Computed values

formula & system & functional & remark & thermodynamic charge-state transition energy (+2/0) measured from the valence band top of 4H-SiC [eV] \\
\hline
carbon in place of silicon close to where SiO2 meets the polar surfaces of the 4H polytype of SiC & 0.8 Å from the SiO2/4H-SiC(0001) Si-face interface (interface 1), on the 4H-SiC side & hybrid DFT (HSE06) & one site in one model; includes a wider rearrangement of the stack; this method missed its lab check & 0.50 \\